Simulation summary

According to DFT (r2SCAN), orthorhombic Y2Ir2Li in Immm, No. 71 has a total EPC strength λ of 0.252 and an electron mean free path at room temperature of 11.07 nm. At the DFT (r2SCAN) level, orthorhombic PtAl7 in Fmmm, No. 69 shows a total EPC strength λ of 0.485 and an electron mean free path at room temperature of 10.67 nm.